Calculations on the reaction Si-N + HF → Si-F + H-N of one molecule with one Si-N bond in Si₅₂N₅₆H₁₆ model of Si-rich a-SiN:H with 13% hydrogen content (at one 1.71 Å bond picked as typical, with the attacked Si bonded to 1 H and 3 N, and the leaving N to 3 Si at angles of 115° and 118° to the bond, at the transition state) with r2SCAN+rVV10 (remark: the glass is a bond-switching model; the attacked bond doesn't fully break) yield an attacked-Si Bader charge of 2.98 e, a QTAIM charge of the leaving N atom of -2.12 e, a Bader effective charge of the F atom originating from the molecule of -0.83 e and an AIM charge on the hydrogen atom being transferred of 0.52 e. With r2SCAN+rVV10, we obtain for the reaction Si-CH3 + HF → Si-F + CH4 of one molecule with one Si-CH3 bond in porous organosilicate glass (SiCOH) with a CH3:Si ratio of 2:3 (Si₂₇C₁₈O₄₅H₅₄ model) (transition state of attack on Si (linked to 3 O, 1 C) with C leaving (linked to 3 H, 1 Si, at 110°/110°/112° to the bond), for one representative linkage of 1.83 Å) (remark: the glass is a bond-switching model) an attacked-Si Bader charge of 3.21 e, a QTAIM charge of the leaving C atom of -0.71 e, a Bader effective charge of the F atom originating from the molecule of -0.79 e and an AIM charge on the hydrogen atom being transferred of 0.48 e. Calculations on the reaction Si-O + HCl → Si-Cl + H-O of one molecule with one Si-O bond in a-SiO₂ (in the final state, for one site chosen for a low-lying TS (bond length 1.63 Å, attacked Si neighbors: 4 O, leaving O neighbors: 2 Si, Si–O–Si angle: 122°)) with r2SCAN+rVV10 (remark: a learned potential made the glass) yield an attacked-Si Bader charge of 3.19 e, a QTAIM charge of the leaving O atom of -1.46 e, a Bader effective charge of the Cl atom originating from the molecule of -0.75 e and an AIM charge on the hydrogen atom being transferred of 0.66 e. Calculations on the reaction Si-O + HF → Si-F + H-O of one molecule with one Si-O bond in a-Si₄O₅N₂ (at one 1.61 Å bond picked as typical, with the attacked Si bonded to 2 O and 2 N, and the leaving O to 2 Si at an angle of 167° to the bond, before the molecule comes) with r2SCAN+rVV10 (remark: a learned potential made the glass) yield an attacked-Si Bader charge of 3.19 e and a QTAIM charge of the leaving O atom of -1.66 e. With r2SCAN+rVV10, we obtain for the reaction Si-O + H2O → Si-OH + H-O of one molecule with one Si-O bond in borophosphosilicate glass with three B and two P to 14 Si (modelled as Si28B6P4O75) (at one 1.62 Å bond picked for a low transition state, with the attacked Si bonded to 4 O, and the leaving O to 2 Si at an angle of 133° to the bond, at the transition state) (remark: the glass is a bond-switching model) an attacked-Si Bader charge of 3.26 e, a QTAIM charge of the leaving O atom of -1.55 e, a Bader effective charge of the O atom originating from the molecule of -1.44 e and an AIM charge on the hydrogen atom being transferred of 0.67 e. With r2SCAN+rVV10, we obtain for the reaction Si-N + HBr → Si-Br + H-N of one molecule with one Si-N bond in hydrogenated amorphous silicon nitride (a-SiN:H, 20 at.% H, Si₄₄N₆₂H₂₆ supercell) (at one 1.79 Å bond picked for a low transition state, with the attacked Si bonded to 1 H and 3 N, and the leaving N to 1 H and 2 Si at angles of 119° and 126° to the bond, before the molecule comes) (remark: the glass is a bond-switching model) an attacked-Si Bader charge of 3.00 e and a QTAIM charge of the leaving N atom of -1.95 e. With r2SCAN+rVV10, we obtain for the reaction Si-H + NH3 → Si-NH2 + H2 of one molecule with one Si-H bond in amorphous SiCN:H with a hydrogen content of 39 at.% (simulation cell Si₃₆N₂₂C₂₈H₅₄) (at one 1.49 Å bond picked as typical, with the attacked Si bonded to 1 H and 3 C, and the leaving H to 1 Si, before the molecule comes) (remark: the glass is a bond-switching model) an attacked-Si Bader charge of 2.74 e and a QTAIM charge of the leaving H atom of -0.67 e. Calculations on the reaction Si-O + NH3 → Si-NH2 + H-O of one molecule with one Si-O bond in organosilicate glass (SiCOH) with 25% of its bridges as Si-CH₂-Si (Si₃₂C₁₆O₄₈H₃₂ model) (one typical site, d(Si–O) = 1.62 Å, ∠Si–O–Si = 144°, attacked Si coordination 4 O, leaving O coordination 2 Si, molecule not yet present) with r2SCAN+rVV10 (remark: the glass is a bond-switching model) yield an attacked-Si Bader charge of 3.27 e and a QTAIM charge of the leaving O atom of -1.64 e. With r2SCAN+rVV10, we obtain for the reaction Si-CH3 + H2 → Si-H + CH4 of one molecule with one Si-CH3 bond in Si₂₂C₂₂O₃₃H₆₆ supercell representing low-k OSG (SiCOH) with one terminal methyl per Si (before reaction, with the molecule adjacent to one 1.85 Å bond selected for low transition-state energy, the Si under attack bound to 2 O and 2 C, the leaving C to 3 H and 1 Si at 111°, 111° and 113° from the bond) (remark: the glass is a bond-switching model) an attacked-Si Bader charge of 3.04 e, a QTAIM charge of the leaving C atom of -0.76 e, a Bader charge of the molecule-derived attacking H of 0.00 e and an AIM charge on the hydrogen atom being transferred of 0.00 e. Calculations on the reaction Si-C + H2 → Si-H + H-C of one molecule with one Si-C bond in Si₄₀C₄₄H₆₀ model of a-SiC:H at 42 at% H (at one 1.89 Å bond picked as typical, with the attacked Si bonded to 4 C, and the leaving C to 2 H and 2 Si at angles of 105°, 107° and 115° to the bond, with the molecule beside it, before it reacts) with r2SCAN+rVV10 (remark: the glass is a bond-switching model) yield an attacked-Si Bader charge of 2.75 e, a QTAIM charge of the leaving C atom of -1.41 e, a Bader charge of the molecule-derived attacking H of -0.02 e and an AIM charge on the hydrogen atom being transferred of 0.00 e. With r2SCAN+rVV10, we obtain for the reaction Si-O + NH3 → Si-NH2 + H-O of one molecule with one Si-O bond in a-SiO₂ (1 OH per 6 Si, Si₃₆O₇₅H₆ supercell) (in the final state, for one site chosen for a low-lying TS (bond length 1.63 Å, attacked Si neighbors: 4 O, leaving O neighbors: 2 Si, Si–O–Si angle: 138°)) (remark: the glass is a bond-switching model) an attacked-Si Bader charge of 3.22 e, a QTAIM charge of the leaving O atom of -1.52 e, a Bader effective charge of the N atom originating from the molecule of -1.61 e and an AIM charge on the hydrogen atom being transferred of 0.67 e. Calculations on the reaction Si-N + NH3 → Si-NH2 + H-N of one molecule with one Si-N bond in amorphous Si3N4 (at one 1.8 Å bond picked for a low transition state, with the attacked Si bonded to 4 N, and the leaving N to 3 Si at angles of 114° and 115° to the bond, with the molecule beside it, before it reacts) with r2SCAN+rVV10 (remark: a learned potential made the glass; other bonds change too) yield an attacked-Si Bader charge of 3.07 e, a QTAIM charge of the leaving N atom of -2.29 e, a Bader effective charge of the N atom originating from the molecule of -1.50 e and an AIM charge on the hydrogen atom being transferred of 0.42 e. Calculations on the reaction Si-O + NH3 → Si-NH2 + H-O of one molecule with one Si-O bond in glassy phosphosilicate network of composition Si₃₂P₄O₇₄ with 0.125 P atoms per Si (product of attack on a representative 1.61 Å Si–O bond, attacked Si initially coordinated by 4 O, leaving O by 2 Si at 156° to that bond) with r2SCAN+rVV10 (remark: the glass is a bond-switching model; other bonds change too; the attacked bond doesn't fully break) yield an attacked-Si Bader charge of 3.25 e, a QTAIM charge of the leaving O atom of -1.52 e, a Bader effective charge of the N atom originating from the molecule of -1.70 e and an AIM charge on the hydrogen atom being transferred of 0.69 e. Calculations on the reaction Si-CH3 + H2O → Si-OH + CH4 of one molecule with one Si-CH3 bond in organosilicate glass (SiCOH) with CH3/Si = 1/3 (Si₃₀C₁₀O₅₅H₃₀ model) (before reaction, with the molecule adjacent to one 1.83 Å bond selected for low transition-state energy, the Si under attack bound to 3 O and 1 C, the leaving C to 3 H and 1 Si at 109°, 111° and 113° from the bond) with r2SCAN+rVV10 (remark: the glass is a bond-switching model) yield an attacked-Si Bader charge of 3.15 e, a QTAIM charge of the leaving C atom of -0.79 e, a Bader effective charge of the O atom originating from the molecule of -1.25 e and an AIM charge on the hydrogen atom being transferred of 0.61 e. With r2SCAN+rVV10, we obtain for the reaction Si-C + NH3 → Si-NH2 + H-C of one molecule with one Si-C bond in amorphous SiBCN containing 8 atomic percent hydrogen (modeled as Si₂₈B₂₄N₅₄C₈H₁₀) (reactant complex at a single typical site: bond length 1.88 Å, Si under attack with 3 N and 1 C neighbors, departing C with 1 B and 3 Si neighbors at 77°, 99° and 115° to the bond) (remark: the glass is a bond-switching model; other bonds change too) an attacked-Si Bader charge of 3.05 e, a QTAIM charge of the leaving C atom of -2.65 e, a Bader effective charge of the N atom originating from the molecule of -1.42 e and an AIM charge on the hydrogen atom being transferred of 0.47 e. Calculations on the reaction Si-N + H2O → Si-OH + H-N of one molecule with one Si-N bond in amorphous SiCN:H with a hydrogen content of 21 at.% (simulation cell Si₄₆N₃₂C₂₆H₂₈) (at one 1.79 Å bond picked for a low transition state and for a low product, with the attacked Si bonded to 1 H and 3 N, and the leaving N to 3 Si at angles of 89° and 120° to the bond, before the molecule comes) with r2SCAN+rVV10 (remark: the glass is a bond-switching model) yield an attacked-Si Bader charge of 2.97 e and a QTAIM charge of the leaving N atom of -2.31 e.